DFT results

Crystal; Space group; System; Functional; Remark; Result
Mo3Si; Pm-3n; 0.2 at.% excess Mo; r²SCAN + transition-state theory with r²SCAN vibrations; "this method missed its lab check on diffusion in compounds; a lower path may exist"; "local Arrhenius slope −k_B ∂ln D/∂(1/T) at 300 °C for net-transport, non-tracer D of whole formula units 5.61 eV; log10 of the mass-transport (not tracer) diffusion coefficient of whole formula units in cm²/s at 100 °C -78.1; log10 of the mass-transport (not tracer) diffusion coefficient of whole formula units in cm²/s at 300 °C -51.7; log10 of the mass-transport (not tracer) diffusion coefficient of whole formula units in cm²/s at 400 °C -44.3; Arrhenius prefactor of the formula-unit diffusivity for net mass transport, non-tracer 0.004 cm²/s; activation volume ΔV* of the net-transport diffusion coefficient of complete formula units (not a tracer coefficient) 0.76 atomic volumes"
orthorhombic YSi; Cmcm; Y excess of 0.2 at.%; RPBE + transition-state theory with r²SCAN vibrations; "the same calculation in r2SCAN missed its lab check on diffusion in compounds; a lower path may exist"; "E_a of the formula-unit net-transport diffusivity (not tracer) at 300 °C, ∥ c 2.27 eV; log10 of the mass-transport (not tracer) diffusion coefficient of whole formula units in cm²/s at 100 °C along the c axis -33.9; log10 of the mass-transport (not tracer) diffusion coefficient of whole formula units in cm²/s at 300 °C along the c axis -23.1; log10 of the mass-transport (not tracer) diffusion coefficient of whole formula units in cm²/s at 400 °C along the c axis -20.2"
monoclinic AuAl; P2_1/m; 0.2 at% Au above stoichiometry, axes chosen so that β = 92°; RPBE + transition-state theory with r²SCAN vibrations; "the same calculation in r2SCAN missed its lab check on diffusion in compounds; a lower path may exist"; "diffusion activation energy Q in the b direction at 300 °C for net transport of entire formula units (not tracer diffusion) 0.56 eV; lg(D_∥b/(cm²/s)) for net, non-tracer transport of complete formula units, T = 100 °C -14.4; lg(D_∥b/(cm²/s)) for net, non-tracer transport of complete formula units, T = 300 °C -11.4; lg(D_∥b/(cm²/s)) for net, non-tracer transport of complete formula units, T = 400 °C -10.7"
monoclinic CuAl; C2/m; 0.2 at% Al above stoichiometry, axes chosen so that β = 125°; r²SCAN + transition-state theory with r²SCAN vibrations; "this method missed its lab check on diffusion in compounds; leaves out a mechanism that could be faster; a lower path may exist"; "E_a of the formula-unit net-transport diffusivity (not tracer) at 300 °C, ∥ c 1.88 eV; log10 of the mass-transport (not tracer) diffusion coefficient of whole formula units in cm²/s at 100 °C along the c axis -26.2; log10 of the mass-transport (not tracer) diffusion coefficient of whole formula units in cm²/s at 300 °C along the c axis -17.5; log10 of the mass-transport (not tracer) diffusion coefficient of whole formula units in cm²/s at 400 °C along the c axis -15.1; c-axis Arrhenius prefactor of the net-transport diffusivity of formula units, non-tracer 0.1 cm²/s; c-axis activation volume for net diffusive transport of whole formula units (not tracer diffusion) -0.22 atomic volumes"
orthorhombic HfAl; Cmcm; stoichiometric composition; PBEsol + transition-state theory with r²SCAN vibrations; "the same calculation in r2SCAN missed its lab check on diffusion in compounds; a lower path may exist"; "E_a(D_f.u., ∥ a, 300 °C) for net transport of whole formula units, non-tracer 4.42 eV; common logarithm of the a-axis net-transport diffusivity (not the tracer value) of whole formula units in cm²/s at 100 °C -59.4; common logarithm of the a-axis net-transport diffusivity (not the tracer value) of whole formula units in cm²/s at 300 °C -38.5; common logarithm of the a-axis net-transport diffusivity (not the tracer value) of whole formula units in cm²/s at 400 °C -32.7"
monoclinic Al8Mo3; C2/m; stoichiometric, monoclinic cell with β = 101°; RPBE + transition-state theory with r²SCAN vibrations; "the same calculation in r2SCAN missed its lab check on diffusion in compounds; a lower path may exist"; "E_a(D_f.u., ∥ a, 300 °C) for net transport of whole formula units, non-tracer 4.66 eV; common logarithm of the a-axis net-transport diffusivity (not the tracer value) of whole formula units in cm²/s at 100 °C -61.4; common logarithm of the a-axis net-transport diffusivity (not the tracer value) of whole formula units in cm²/s at 300 °C -39.5; common logarithm of the a-axis net-transport diffusivity (not the tracer value) of whole formula units in cm²/s at 400 °C -33.4"
tetragonal Al3Zr; I4/mmm; tetragonal D0_23, Al excess of 0.2 at.%; r²SCAN + transition-state theory with r²SCAN vibrations; "this method missed its lab check on diffusion in compounds; a lower path may exist"; "activation energy for net-transport (non-tracer) diffusion of whole formula units in the basal plane at 300 °C 3.60 eV; log10[D_f.u. (cm² s⁻¹)] for net mass transport, not tracer diffusion, at 100 °C, ⊥ c -50.3; log10[D_f.u. (cm² s⁻¹)] for net mass transport, not tracer diffusion, at 300 °C, ⊥ c -33.7; log10[D_f.u. (cm² s⁻¹)] for net mass transport, not tracer diffusion, at 400 °C, ⊥ c -29.0; in-plane (basal) D_0 of the net-transport diffusivity of complete formula units, not tracer 0.008 cm²/s; basal-plane activation volume for net diffusive transport of whole formula units (not tracer diffusion) 0.73 atomic volumes"
hexagonal Zr4Al3; P6/mmm; stoichiometric composition; RPBE + transition-state theory with r²SCAN vibrations; "the same calculation in r2SCAN missed its lab check on diffusion in compounds; leaves out a mechanism that could be faster; a lower path may exist"; "activation energy for net-transport (non-tracer) diffusion of whole formula units in the basal plane at 300 °C 4.41 eV; log10[D_f.u. (cm² s⁻¹)] for net mass transport, not tracer diffusion, at 100 °C, ⊥ c -59.5; log10[D_f.u. (cm² s⁻¹)] for net mass transport, not tracer diffusion, at 300 °C, ⊥ c -38.7; log10[D_f.u. (cm² s⁻¹)] for net mass transport, not tracer diffusion, at 400 °C, ⊥ c -33.0"
hexagonal VSi2; P6_222; V excess of 0.2 at.%; PBEsol + transition-state theory with r²SCAN vibrations; "the same calculation in r2SCAN missed its lab check on diffusion in compounds; leaves out a mechanism that could be faster; a lower path may exist"; "E_a of the formula-unit net-transport diffusivity (not tracer) at 300 °C, ∥ c 5.51 eV; log10 of the mass-transport (not tracer) diffusion coefficient of whole formula units in cm²/s at 100 °C along the c axis -74.5; log10 of the mass-transport (not tracer) diffusion coefficient of whole formula units in cm²/s at 300 °C along the c axis -48.5; log10 of the mass-transport (not tracer) diffusion coefficient of whole formula units in cm²/s at 400 °C along the c axis -41.3"
tetragonal CuAl2; I4/mcm; Cu excess of 0.2 at.%; RPBE + transition-state theory with r²SCAN vibrations; "the same calculation in r2SCAN missed its lab check on diffusion in compounds; a lower path may exist"; "E_a of the formula-unit net-transport diffusivity (not tracer) at 300 °C, ∥ c 1.49 eV; log10 of the mass-transport (not tracer) diffusion coefficient of whole formula units in cm²/s at 100 °C along the c axis -22.5; log10 of the mass-transport (not tracer) diffusion coefficient of whole formula units in cm²/s at 300 °C along the c axis -15.5; log10 of the mass-transport (not tracer) diffusion coefficient of whole formula units in cm²/s at 400 °C along the c axis -13.5"
tetragonal Ta2Si; I4/mcm; stoichiometric composition; RPBE + transition-state theory with r²SCAN vibrations; "the same calculation in r2SCAN missed its lab check on diffusion in compounds; a lower path may exist"; "E_a of the formula-unit net-transport diffusivity (not tracer) at 300 °C, ∥ c 5.35 eV; log10 of the mass-transport (not tracer) diffusion coefficient of whole formula units in cm²/s at 100 °C along the c axis -72.8; log10 of the mass-transport (not tracer) diffusion coefficient of whole formula units in cm²/s at 300 °C along the c axis -47.6; log10 of the mass-transport (not tracer) diffusion coefficient of whole formula units in cm²/s at 400 °C along the c axis -40.6"
orthorhombic Ni5Al3; Cmmm; Ni-rich by 0.2 at.%, lattice parameter a smaller than b; RPBE + transition-state theory with r²SCAN vibrations; "the same calculation in r2SCAN missed its lab check on diffusion in compounds; a lower path may exist; a lower form of the defect may exist"; "E_a(D_f.u., ∥ a, 300 °C) for net transport of whole formula units, non-tracer 3.00 eV; common logarithm of the a-axis net-transport diffusivity (not the tracer value) of whole formula units in cm²/s at 100 °C -42.3; common logarithm of the a-axis net-transport diffusivity (not the tracer value) of whole formula units in cm²/s at 300 °C -28.3; common logarithm of the a-axis net-transport diffusivity (not the tracer value) of whole formula units in cm²/s at 400 °C -24.4"
HfSi2; Cmcm; 0.2 at.% excess Hf; PBEsol + transition-state theory with r²SCAN vibrations; "the same calculation in r2SCAN missed its lab check on diffusion in compounds; a lower path may exist"; "E_a of the formula-unit net-transport diffusivity (not tracer) at 300 °C, ∥ c 1.88 eV; log10 of the mass-transport (not tracer) diffusion coefficient of whole formula units in cm²/s at 100 °C along the c axis -30.7; log10 of the mass-transport (not tracer) diffusion coefficient of whole formula units in cm²/s at 300 °C along the c axis -21.8; log10 of the mass-transport (not tracer) diffusion coefficient of whole formula units in cm²/s at 400 °C along the c axis -19.4"
cubic Al3Li; Pm-3m; stoichiometric composition; PBEsol + transition-state theory with r²SCAN vibrations; "the same calculation in r2SCAN missed its lab check on diffusion in compounds; a lower path may exist"; "local Arrhenius slope −k_B ∂ln D/∂(1/T) at 300 °C for net-transport, non-tracer D of whole formula units 1.75 eV; log10 of the mass-transport (not tracer) diffusion coefficient of whole formula units in cm²/s at 100 °C -24.4; log10 of the mass-transport (not tracer) diffusion coefficient of whole formula units in cm²/s at 300 °C -15.9; log10 of the mass-transport (not tracer) diffusion coefficient of whole formula units in cm²/s at 400 °C -13.7"
trigonal Cu2Al3; P-3m1; stoichiometric composition; r²SCAN + transition-state theory with r²SCAN vibrations; "this method missed its lab check on diffusion in compounds; a lower path may exist"; "activation energy for net-transport (non-tracer) diffusion of whole formula units in the basal plane at 300 °C 1.52 eV; log10[D_f.u. (cm² s⁻¹)] for net mass transport, not tracer diffusion, at 100 °C, ⊥ c -21.3; log10[D_f.u. (cm² s⁻¹)] for net mass transport, not tracer diffusion, at 300 °C, ⊥ c -14.2; log10[D_f.u. (cm² s⁻¹)] for net mass transport, not tracer diffusion, at 400 °C, ⊥ c -12.2; in-plane (basal) D_0 of the net-transport diffusivity of complete formula units, not tracer 0.1 cm²/s; basal-plane activation volume for net diffusive transport of whole formula units (not tracer diffusion) 1.00 atomic volumes"
orthorhombic TiSi; Pnma; Ti excess of 0.2 at.%; RPBE + transition-state theory with r²SCAN vibrations; "the same calculation in r2SCAN missed its lab check on diffusion in compounds; leaves out a mechanism that could be faster; a lower path may exist"; "diffusion activation energy Q in the b direction at 300 °C for net transport of entire formula units (not tracer diffusion) 1.31 eV; lg(D_∥b/(cm²/s)) for net, non-tracer transport of complete formula units, T = 100 °C -22.8; lg(D_∥b/(cm²/s)) for net, non-tracer transport of complete formula units, T = 300 °C -16.5; lg(D_∥b/(cm²/s)) for net, non-tracer transport of complete formula units, T = 400 °C -14.8"